When a 180°-twisted HfS2 bilayer with AbC AcB stacking (notation starts at the bottom, capitals mark anions, subject to a perpendicular field D/ε0, positive when directed upward, structure kept fixed, step is the potential change from the lower vacuum to the upper, net of the bare applied-field drop) is calculated with r2SCAN+rVV10 (remark: not checked against measurements), the ΔV at D/ε0 = -2 V/nm is -1822.9 mV, the ΔV at D/ε0 = -1 V/nm is -894.7 mV, the ΔV at D/ε0 = -0.4 V/nm is -338.1 mV, the ΔV at D/ε0 = 0 V/nm is 33.1 mV, the ΔV at D/ε0 = 0.4 V/nm is 404.2 mV and the ΔV at D/ε0 = 1 V/nm is 961.1 mV.
We ran rev-vdW-DF2 on a Janus WSSe homobilayer with atomic sequence S-W-Se-Se-W-S and stacking sequence AbA BcB from bottom to top (notation starts at the bottom, capitals mark anions, subject to a perpendicular field D/ε0, positive when directed upward, structure kept fixed, step is the potential change from the lower vacuum to the upper, net of the bare applied-field drop) (remark: not checked against measurements) and found that its ΔV at D/ε0 = -2 V/nm is -2208.0 mV, its ΔV at D/ε0 = -1 V/nm is -1123.4 mV, its ΔV at D/ε0 = -0.4 V/nm is -473.6 mV, its ΔV at D/ε0 = 0 V/nm is -39.2 mV, its ΔV at D/ε0 = 0.4 V/nm is 394.5 mV and its ΔV at D/ε0 = 1 V/nm is 1044.9 mV.
We ran HSE06 on r2SCAN+rVV10 geometries on 3-layer MoS2 with AbA CaC AbA stacking (notation starts at the bottom, capitals mark anions, subject to a perpendicular field D/ε0, positive when directed upward, structure kept fixed, step is the potential change from the lower vacuum to the upper, net of the bare applied-field drop) (remark: not checked against measurements) and found that its ΔV at D/ε0 = -2 V/nm is -3041.3 mV, its ΔV at D/ε0 = 0 V/nm is 0.0 mV and its ΔV at D/ε0 = 2 V/nm is 3041.4 mV.
We ran DFT-LDA on a CuInP2S6-type monolayer of CuInP2Se6 in its polar form (the polar form is taken with its dipole pointing up, in an applied vertical field D/ε0, positive upward, atoms held fixed, steps are vacuum above minus below, without the applied field's own drop) (remark: not checked against measurements) and found that its ΔV at D/ε0 = -2 V/nm is -799.1 mV, its ΔV at D/ε0 = -1 V/nm is -243.5 mV, its ΔV at D/ε0 = -0.4 V/nm is 89.9 mV, its ΔV at D/ε0 = 0 V/nm is 312.1 mV, its ΔV at D/ε0 = 0.4 V/nm is 534.3 mV and its ΔV at D/ε0 = 1 V/nm is 867.6 mV.
We ran DFT-LDA on a 3-layer stack of BN in Ab Ca Ab stacking (sites lettered from the bottom, anions in capitals, in an applied vertical field D/ε0, positive upward, atoms held fixed, steps are vacuum above minus below, without the applied field's own drop) (remark: not checked against measurements) and found that its ΔV at D/ε0 = -2 V/nm is -1249.7 mV, its ΔV at D/ε0 = -1 V/nm is -625.0 mV, its ΔV at D/ε0 = -0.4 V/nm is -250.0 mV, its ΔV at D/ε0 = 0 V/nm is 0.0 mV, its ΔV at D/ε0 = 0.4 V/nm is 250.0 mV and its ΔV at D/ε0 = 1 V/nm is 625.0 mV.
We ran DFT-LDA on a 3-layer InSe slab with the stacking sequence AbbA BccB CaaC (notation starts at the bottom, capitals mark anions, subject to a perpendicular field D/ε0, positive when directed upward, structure kept fixed, step is the potential change from the lower vacuum to the upper, net of the bare applied-field drop) (remark: not checked against measurements) and found that its ΔV at D/ε0 = -2 V/nm is -4407.4 mV, its ΔV at D/ε0 = -1 V/nm is -2215.7 mV, its ΔV at D/ε0 = -0.4 V/nm is -901.2 mV, its ΔV at D/ε0 = 0 V/nm is -25.0 mV, its ΔV at D/ε0 = 0.4 V/nm is 851.2 mV and its ΔV at D/ε0 = 1 V/nm is 2165.6 mV.
When a 4-layer stack of H-MoTe2 in AbA BcB AbA BcB stacking (notation starts at the bottom, capitals mark anions, subject to a perpendicular field D/ε0, positive when directed upward, structure kept fixed, step is the potential change from the lower vacuum to the upper, net of the bare applied-field drop) is calculated with HSE06 on r2SCAN+rVV10 geometries (remark: not checked against measurements), the ΔV at D/ε0 = -2 V/nm is -5053.1 mV, the ΔV at D/ε0 = 0 V/nm is -51.5 mV and the ΔV at D/ε0 = 2 V/nm is 4949.7 mV.
We ran r2SCAN+rVV10 on a vertical heterojunction of single-layer MoSe2 over single-layer WSe2 in parallel AbA BcB stacking (sites lettered from the bottom, anions in capitals, strained to a common lattice, in an applied vertical field D/ε0, positive upward, atoms held fixed, steps are vacuum above minus below, without the applied field's own drop) (remark: not checked against measurements) and found that its ΔV at D/ε0 = -2 V/nm is -2303.7 mV, its ΔV at D/ε0 = -1 V/nm is -1193.1 mV, its ΔV at D/ε0 = -0.4 V/nm is -526.8 mV, its ΔV at D/ε0 = 0 V/nm is -83.0 mV, its ΔV at D/ε0 = 0.4 V/nm is 360.9 mV and its ΔV at D/ε0 = 1 V/nm is 1026.7 mV.
When an α-In2Se3-type monolayer of In2S3 in its polar form (the polar form is taken with its fourfold metal below and sixfold above, in an applied vertical field D/ε0, positive upward, atoms held fixed, steps are vacuum above minus below, without the applied field's own drop) is calculated with DFT-LDA (remark: not checked against measurements), the ΔV at D/ε0 = -2 V/nm is -3088.4 mV, the ΔV at D/ε0 = -1 V/nm is -2310.0 mV, the ΔV at D/ε0 = -0.4 V/nm is -1842.7 mV, the ΔV at D/ε0 = 0 V/nm is -1531.1 mV, the ΔV at D/ε0 = 0.4 V/nm is -1219.4 mV and the ΔV at D/ε0 = 1 V/nm is -751.7 mV.